- a-InGaZnO₄ cooled at a rate of 270 × 10¹² K/s, O atom (bonded to 2 In and 1 Zn; 3.51 Å from the defect) at interstitial H (charge -1; as a hydroxyl; nearest metals In at 2.7 Å, In at 2.8 Å, Ga at 3.2 Å, In at 3.5 Å and Zn at 3.5 Å): r2SCAN (remark: not checked against measurements; a learned potential made the glass; it may ionize in a larger cell; metals trap two of the electrons, and in HSE06 such forms are almost never as stable as charge +1; without the cell's charged background, about 0.2 eV higher per unit of positive charge; with the core hole its sign may differ) initial-state O 1s binding-energy shift (relative to its element's mean in the defect-free film) -0.40 eV, initial-state O 1s binding-energy shift (relative to the same atom without the defect) -0.02 eV